First-principles data

Within r²SCAN, YMnCoSi2 (yttrium manganese cobalt silicide) [I-4m2] is found to have a bulk modulus of 128 GPa.